Crystal; Symmetry; Case; Method; Result
InGaSb2; P3m1; +3% shear strain between [11-20] and [1-100]; PET-MAD-S 1.6 (machine-learned potential); "elastic strain energy 2.213 meV/atom; tangential stress 0.739 GPa"
zinc monoxide; -; +1.8% shear strain between [0001] and [11-20]; SevenNet-l3i5+D3(BJ) (machine-learned potential); "elastic strain energy 0.424 meV/atom; tangential stress 0.620 GPa"
Pb2Ti2P3F3; Pmmm, no. 47; -3% biaxial strain in the (001) plane; SevenNet-0 (machine-learned potential); "elastic strain energy 16.72 meV/atom; mean in-plane stress (negative in compression) -5.316 GPa"
aluminium trichloride; C2/m, no. 12; +2% biaxial strain in the (001) plane, other dimensions held; revPBE+D3(BJ); "elastic strain energy 5.398 meV/atom; mean in-plane stress (negative in compression) 1.935 GPa"
NaMnO2; P-1; -0.5% uniaxial strain along [001]; PET-OMat-S (machine-learned potential); "elastic strain energy 0.149 meV/atom; longitudinal stress in uniaxial tension (+) or compression (−) -0.807 GPa"
NbMoS3Se; -; two-dimensional structure, +1.5% uniaxial strain along a shortest lattice vector; MACE-MPA-0 (machine-learned potential); "elastic strain energy 1.933 meV/atom; 2D uniaxial stress σ (positive in tension) 1.325 N/m"
Fe2Pt2Co3; I4/mmm, no. 139; +3% biaxial strain in the (100) plane; MACE-MPA-0 (machine-learned potential); "elastic strain energy 26.88 meV/atom; mean in-plane stress (negative in compression) 10.74 GPa"
SnGe; I-4m2; +1.2% uniaxial strain along [110]; PET-OMAD-S (machine-learned potential); "elastic strain energy 0.717 meV/atom; longitudinal stress in uniaxial tension (+) or compression (−) 0.846 GPa"
HgZn3S3Te; Cm; +1.5% uniaxial strain along [001], other dimensions held; Stillinger-Weber (force field); "elastic strain energy 1.936 meV/atom; longitudinal stress in uniaxial tension (+) or compression (−) 1.781 GPa"
YInTe2Cl2; -; two-dimensional structure, +4.8% biaxial strain in its plane; PET-OMAD-S (machine-learned potential); "elastic strain energy 21.61 meV/atom; mean in-plane stress (σxx + σyy)/2 (negative in compression) 1.281 N/m"
zirconium(IV) selenide; P-3m1, no. 164; +2% uniaxial strain along [1-100]; LDA; "elastic strain energy 3.015 meV/atom; longitudinal stress in uniaxial tension (+) or compression (−) 2.122 GPa"
Be2Zn3S3Se2; R3m; -1.5% biaxial strain in the (0001) plane; PET-OMAD-S (machine-learned potential); "elastic strain energy 4.087 meV/atom; mean in-plane stress (negative in compression) -2.433 GPa"
BaSrHf2O6; Amm2, no. 38; -1% biaxial strain in the (001) plane; SevenNet-0 (machine-learned potential); "elastic strain energy 2.972 meV/atom; mean in-plane stress (negative in compression) -3.332 GPa"
Ba2ZrTiS6; P-3m1, no. 164; -3.6% biaxial strain in the (11-20) plane; rev-vdW-DF2; "elastic strain energy 21.61 meV/atom; mean in-plane stress (negative in compression) -4.026 GPa"
chromium(III) vanadate; I41md, no. 109; +2.25% shear strain between [100] and [001]; SevenNet-0 (machine-learned potential); "elastic strain energy -0.504 meV/atom; tangential stress 0.869 GPa"
RuIr2Co; C2/m; -0.8% biaxial strain in the (001) plane; MACE-MPA-0 (machine-learned potential); "elastic strain energy 3.423 meV/atom; mean in-plane stress (negative in compression) -5.111 GPa"
Ga2Al2AsSb3; R3m, no. 160; -0.5% biaxial strain in the (0001) plane; PBEsol; "elastic strain energy 0.564 meV/atom; mean in-plane stress (negative in compression) -0.605 GPa"
La2PbSnO6; R-3, no. 148; +2.4% uniaxial strain along [11-20]; MACE-MPA-0 (machine-learned potential); "elastic strain energy 3.484 meV/atom; longitudinal stress in uniaxial tension (+) or compression (−) 2.850 GPa"
In3Al2As2Sb3; Imm2; -2% uniaxial strain along [001]; PBE; "elastic strain energy 1.718 meV/atom; longitudinal stress in uniaxial tension (+) or compression (−) -0.861 GPa"
hafnium(IV) selenide; P21/c, no. 14; -1% biaxial strain in the (100) plane; r2SCAN; "elastic strain energy 2.376 meV/atom; mean in-plane stress (negative in compression) -1.641 GPa"
ordered In0.4Ga0.6N; R3m, no. 160; +2% biaxial strain in the (0001) plane, other dimensions held; SevenNet-l3i5+D3(BJ) (machine-learned potential); "elastic strain energy 11.68 meV/atom; mean in-plane stress (negative in compression) 6.810 GPa"
zinc telluride; -; +2.4% biaxial strain in the (001) plane; bond-order (force field); "elastic strain energy 5.858 meV/atom; mean in-plane stress (negative in compression) 1.343 GPa"
Hf3NbO8; Amm2, no. 38; +0.75% biaxial strain in the (001) plane; PBE; "elastic strain energy 2.123 meV/atom; mean in-plane stress (negative in compression) 4.053 GPa"
Zn3S2Se; Cm, no. 8; -1.6% uniaxial strain along [100]; Stillinger-Weber (force field); "elastic strain energy 1.557 meV/atom; longitudinal stress in uniaxial tension (+) or compression (−) -1.464 GPa"